First-principles data

Task: estimate the at 0 K, r2SCAN+rVV10 result for SrCdGeSe4 (Ama2).
Answer: maximum clamped Pockels coefficient r^S 3.31 pm/V, clamped n³r along the optimal direction 47.0 pm/V and maximum clamped EO figure of merit n³r/ε_r (ε_r in the field direction) 5.11 pm/V